Computed values

* amorphous Ta2O5 surface with an OH density of 4.7 nm⁻², tetrakis(dimethylamido)hafnium adsorbed on a full inhibitor layer of acetic acid (bound by AcOH + OH* → C2H3O2* + H2O; 3.9 per nm²), 1.27 nm² cell, gas at 10 Pa: transition-state theory on r2SCAN+rVV10 (remark: not checked against measurements; one patch of a glass that a learned potential made; the slab has a lower form; with estimated vibrations) log10 of the equilibrium fractional coverage by the intact molecule at 250 °C, ignoring reactions -10.8